r2SCAN run on Cu₂GeSe₄Sr (Ama2) (remark: signs depend on the cell's orientation) finished: second-harmonic coefficient (d33) = 60.1 pm/V, second-harmonic coefficient (d32) = 20.3 pm/V, second-harmonic coefficient (d31) = -16.3 pm/V
r2SCAN run on Al₃InTe₄ (P6₃mc) (remark: signs depend on the cell's orientation) finished: second-harmonic coefficient (d33) = 12.0 pm/V, second-harmonic coefficient (d31) = -0.20 pm/V
r2SCAN run on Al₃N₄Sc (Cm) (remark: signs depend on the cell's orientation) finished: second-harmonic coefficient (d32) = 7.82 pm/V, second-harmonic coefficient (d31) = -3.72 pm/V, second-harmonic coefficient (d13) = 3.04 pm/V, second-harmonic coefficient (d11) = 1.70 pm/V, second-harmonic coefficient (d12) = 1.00 pm/V, second-harmonic coefficient (d33) = 0.15 pm/V
r2SCAN run on CdSe₂Zn (P3m1) (remark: signs depend on the cell's orientation) finished: second-harmonic coefficient (d33) = 37.0 pm/V, second-harmonic coefficient (d31) = -7.96 pm/V, second-harmonic coefficient (d22) = -1.18 pm/V
r2SCAN run on KLaSe₄Si (P2₁) (remark: signs depend on the cell's orientation) finished: second-harmonic coefficient (d22) = 5.48 pm/V, second-harmonic coefficient (d16) = -3.25 pm/V, second-harmonic coefficient (d23) = -2.23 pm/V, second-harmonic coefficient (d14) = 0.25 pm/V
r2SCAN run on O₆Pb₂TiZr (Cm) (remark: signs depend on the cell's orientation) finished: second-harmonic coefficient (d13) = -9.69 pm/V, second-harmonic coefficient (d11) = -8.53 pm/V, second-harmonic coefficient (d12) = 3.32 pm/V, second-harmonic coefficient (d32) = 2.02 pm/V, second-harmonic coefficient (d33) = 1.20 pm/V, second-harmonic coefficient (d31) = -0.26 pm/V
r2SCAN run on GaNbO₄ (Pnc2) (remark: signs depend on the cell's orientation) finished: second-harmonic coefficient (d33) = -3.52 pm/V, second-harmonic coefficient (d31) = -0.58 pm/V, second-harmonic coefficient (d32) = -0.22 pm/V
r2SCAN run on NH4Be2(BO3)F2 (R3) (remark: signs depend on the cell's orientation) finished: second-harmonic coefficient (d11) = -0.57 pm/V, second-harmonic coefficient (d22) = 0.12 pm/V, second-harmonic coefficient (d33) = -0.08 pm/V, second-harmonic coefficient (d31) = -0.05 pm/V
r2SCAN run on Mg₄STe₃ (Pmn2₁) (remark: signs depend on the cell's orientation) finished: second-harmonic coefficient (d33) = -4.15 pm/V, second-harmonic coefficient (d32) = 3.04 pm/V, second-harmonic coefficient (d31) = 2.92 pm/V
r2SCAN run on BaGe₂P₂ (P4₂mc) (remark: signs depend on the cell's orientation) finished: second-harmonic coefficient (d33) = 79.4 pm/V, second-harmonic coefficient (d31) = 16.7 pm/V
r2SCAN run on INaNiO₆ (P312) (remark: signs depend on the cell's orientation) finished: second-harmonic coefficient (d22) = 14.6 pm/V
r2SCAN run on C₆H₁₂Cl₂GeSe₂ (Cmc2₁) (remark: signs depend on the cell's orientation) finished: second-harmonic coefficient (d33) = 1.70 pm/V, second-harmonic coefficient (d31) = -1.20 pm/V, second-harmonic coefficient (d32) = -0.38 pm/V
r2SCAN run on Ge₃S₄Sn (Pm) (remark: signs depend on the cell's orientation) finished: second-harmonic coefficient (d12) = 39.6 pm/V, second-harmonic coefficient (d11) = 27.7 pm/V, second-harmonic coefficient (d33) = -13.5 pm/V, second-harmonic coefficient (d31) = -9.73 pm/V, second-harmonic coefficient (d32) = -2.80 pm/V, second-harmonic coefficient (d13) = 2.16 pm/V
r2SCAN run on SnGe2Si (I-42d) (remark: signs depend on the cell's orientation) finished: second-harmonic coefficient (d14) = 38.0 pm/V
r2SCAN run on Ba2LaAlS5 (Cmc21) (remark: signs depend on the cell's orientation) finished: second-harmonic coefficient (d32) = 3.99 pm/V, second-harmonic coefficient (d33) = 2.90 pm/V, second-harmonic coefficient (d31) = -2.35 pm/V
r2SCAN run on KAlSiO4 (P31c) (remark: signs depend on the cell's orientation) finished: second-harmonic coefficient (d11) = 0.40 pm/V, second-harmonic coefficient (d33) = 0.34 pm/V, second-harmonic coefficient (d31) = -0.22 pm/V